| compound | case | theory | remark | result |
|---|---|---|---|---|
| (2×1)-reconstructed Si(100) surface with each dimer atom capped by a single F | etch step (*Si)2(*SiF)SiF + F2(g) → (*Si)(*SiF)SiF2 + *SiF (F2 breaking the Si-Si back bond; doped with P; P in place of a subsurface Si, two bonds from the site), 1.18 nm² supercell | r²SCAN+rVV10 | a state is metallic, and so sensitive to the k-mesh; for very heavy doping, and the dopant's effect is uncertain by about 0.1 eV | shorter formed Si–F bond length, final state 1.59 angstrom; length of the new Si-F bond in the product, longer of two 1.63 angstrom |
| HfO2/SiO2 (IL)/Si(001) | O atom (bonded to 3 Hf at 2.04 to 2.18 Å; 2.2 Å from the defect's centre; 2.9 Å into the amorphous HfO2 from the SiO2/HfO2 interface nearest the channel's upper face) at an O vacancy (charge +2; 1.1 Å into the amorphous HfO2 from the SiO2/HfO2 interface nearest the channel's upper face) in a stack | HSE06 ΔSCF | atoms' shifts narrowly missed their lab check; one small model of the interface; includes a wider rearrangement of the stack; a final state kept from drawing electrons into an empty level | change in the same atom's O 1s binding energy on introducing the defect 0.82 eV |
| the gas-phase dissociative electron attachment e⁻ + SiF3(hmds) → SiF2(hmds) + F⁻ | hmds: bis(trimethylsilyl)amido | PBE0-D3(BJ)//ωB97X-D3(BJ) | not checked against measurements | thermodynamic threshold energy at 0 K 3.55 eV |
| amorphous In-Ga-O with In:Ga = 2:1 | O atom (bonded to 3 In; 3.23 Å from the defect) at an O vacancy with one H 2.6 Å away (charge -1; as H on metal; the missing O was bonded to 3 In and 1 Ga; the metals nearest to the vacant site are In at 1.7 Å, Ga at 2.2 Å, In at 2.2 Å, Ga at 2.5 Å and Ga at 3.5 Å) | HSE06 on r²SCAN geometries | such values missed their lab check; a learned potential made the glass; metals trap two of the electrons, and in HSE06 such forms are almost never as stable as charge +1 | C_Q(¹⁷O) 5.33 MHz |